Simulation summary

## reaction Ru(C6H6)* → Ru(cyclo[CCHCHCHCHCH])* + H* on Ru(0001)
harmonic transition-state theory on optB88-vdW//rev-vdW-DF2 results
remark: the same calculation in rev-vdW-DF2 missed its lab check on barriers
log10(k_f/s⁻¹) at 200 °C: 0.6
log10(k_f/s⁻¹) at 300 °C: 2.6
log10(k_f/s⁻¹) at 400 °C: 4.1
log₁₀(k_−1/s⁻¹), reverse step, per site with θ = 1 for each reacting adsorbate, T = 300 °C: 2.5

## cyclo[C(CH2)CHCHCHCH]_ads → cyclo[C(CH)CHCHCHCH]_ads + H_ads at the iridium (211) surface
harmonic transition-state theory on rev-vdW-DF2 results
remark: this method missed its lab check on barriers
log10(k_f/s⁻¹) at 200 °C: 5.6
log10(k_f/s⁻¹) at 300 °C: 6.8
log10(k_f/s⁻¹) at 400 °C: 7.7
log₁₀(k_−1/s⁻¹), reverse step, per site with θ = 1 for each reacting adsorbate, T = 300 °C: 7.3
log10 γ at 300 °C, γ = reaction probability per gas-surface collision: 0.0

## reaction cod* → cyclo[CH2CH2CHCHCH2CHCHCH]* + H* on Rh(211), cod: 1,5-cyclooctadiene
harmonic transition-state theory on r²SCAN+rVV10//rev-vdW-DF2 results
remark: the same calculation in rev-vdW-DF2 missed its lab check on barriers; the slab's lower magnetic state isn't used
log10(k_f/s⁻¹) at 200 °C: 10.7
log10(k_f/s⁻¹) at 300 °C: 11.0
log10(k_f/s⁻¹) at 400 °C: 11.2
log₁₀(k_−1/s⁻¹), reverse step, per site with θ = 1 for each reacting adsorbate, T = 300 °C: 5.7
log10 γ at 300 °C, γ = reaction probability per gas-surface collision: 0.0

## HCOO(a) → CO2(a) + H(a) on the Mo(111) facet
harmonic transition-state theory on rev-vdW-DF2 results
remark: this method missed its lab check on barriers; the path may rise further; only an estimate, as no saddle converged
log10(k_f/s⁻¹) at 200 °C: 8.9
log10(k_f/s⁻¹) at 300 °C: 9.5
log10(k_f/s⁻¹) at 400 °C: 9.9
log₁₀(k_−1/s⁻¹), reverse step, per site with θ = 1 for each reacting adsorbate, T = 300 °C: 5.4

## CH2CHCH(a) → CHCHCH(a) + H(a) on the Si-terminated (111) face of TiSi2, Strukturbericht C54
harmonic transition-state theory on r²SCAN+rVV10//rev-vdW-DF2 results
remark: the same calculation in rev-vdW-DF2 missed its lab check on barriers; the surface itself rearranges
log10(k_f/s⁻¹) at 200 °C: 5.4
log10(k_f/s⁻¹) at 300 °C: 6.8
log10(k_f/s⁻¹) at 400 °C: 7.7
log₁₀(k_−1/s⁻¹), reverse step, per site with θ = 1 for each reacting adsorbate, T = 300 °C: 5.8

## elementary step acac* + N2H4* -> Hacac* + NH2NH* on the Cu(111) surface, Hacac: acetylacetone (enol), acac: acetylacetonate
harmonic transition-state theory on RPBE//rev-vdW-DF2 results
remark: a lower minimum lies just before the saddle
200 °C forward rate constant per site at unit coverages, log10(k/s⁻¹): 8.2
300 °C forward rate constant per site at unit coverages, log10(k/s⁻¹): 8.8
400 °C forward rate constant per site at unit coverages, log10(k/s⁻¹): 9.3

## dissociation step *Pt(CH2)(CH3) → *Pt(CH3) + *CH2 on the (111) facet of Pt
harmonic transition-state theory on RPBE//rev-vdW-DF2 results
log10(k_f/s⁻¹) at 200 °C: 4.0
log10(k_f/s⁻¹) at 300 °C: 5.5
log10(k_f/s⁻¹) at 400 °C: 6.6
log₁₀(k_−1/s⁻¹), reverse step, per site with θ = 1 for each reacting adsorbate, T = 300 °C: 9.0

## reaction C2H5* → C2H4* + H* on Al-terminated θ-CuAl2(001) precovered with 4.1 C2H5 per nm², A = 1.46 nm²
harmonic transition-state theory on optB88-vdW//rev-vdW-DF2 results
remark: the same calculation in rev-vdW-DF2 missed its lab check on clean surfaces' barriers; the surface itself rearranges
log10(k_f/s⁻¹) at 200 °C: -0.4
log10(k_f/s⁻¹) at 300 °C: 2.0
log10(k_f/s⁻¹) at 400 °C: 3.6
log₁₀(k_−1/s⁻¹), reverse step, per site with θ = 1 for each reacting adsorbate, T = 300 °C: 3.0